DFT results

| crystal | space group | functional | result |
|---|---|---|---|
| HfCo2Zn | Fm-3m | DFT (r2SCAN) | mean net atomic charge of Hf from Bader analysis 1.43 e; mean net atomic charge of Co from Bader analysis -0.69 e; mean net atomic charge of Zn from Bader analysis -0.06 e |
| Cs2Tl2MnCl6 | C2/m | r2SCAN+U+rVV10 | mean atomic volume 33 Å^3/atom |
| cesium indium oxide Cs₂In₄O₇ | P-31m, No. 162 | DFT (r2SCAN) | conduction-band effective mass 0.27 m_e |
| barium cerium zinc sulfide Ba₂CeZnS₅ | Cmc2₁, No. 36 | hybrid DFT (HSE06) | calculated minimum direct energy gap 2.10 eV; calculated E_g (with SOC) 1.77 eV; calculated minimum direct band gap with spin-orbit coupling 1.99 eV |
| Sr-Eu-Tl compound Sr₂EuTl₃ | P4/mmm, No. 123 | DFT (r2SCAN) | D(E_F) with spin-orbit interaction 0.60 per eV per atom |
| Th2Pd2In | P4/mbm | DFT (r2SCAN) | DOS at the Fermi level 0.70 per eV per atom |
| C₁₅H₁₃N₃O₅ | P-1, No. 2 | r2SCAN+rVV10 | mean net atomic charge of C from Bader analysis 0.13 e; mean net atomic charge of H from Bader analysis 0.21 e; mean net atomic charge of O from Bader analysis -0.75 e; mean net atomic charge of N from Bader analysis -0.32 e |
| Cu₂HgGeTe₂Se₂ | Fmm2, No. 42 | r2SCAN+rVV10 | reflectivity at 450 nm 32 %; reflectivity at 550 nm 32 %; reflectivity at 633 nm 32 %; reflectivity at 650 nm 32 % |